DFT results

When Ca$_\text{i}$ in Ca2 O4 Sn1 (Pbam) is calculated with r2SCAN, the voltage for one added Ca atom is -0.59 V, the volume that one added Ca atom takes up is 23.1 Å³ and the change of the cell's net moment with one Ca atom added is 0.00 μB.